Simulation summary

monoclinic hafnia (P2_1/c, no. 14), Ca_Hf center, charge -1, spin 1/2, about C1 symmetry, nucleus: O with 3 Hf at 2.04 to 2.19 Å, 2.74 Å from the atom with the most spin
functional: r²SCAN on HSE06 geometries
remark: this charge is never the stable one; in a test radical the isotropic part was over 25% off the all-electron value
isotropic ¹⁷O hyperfine coupling a: -11.9 MHz
axial ¹⁷O hyperfine coupling b (A∥ = a + 2b): -9.94 MHz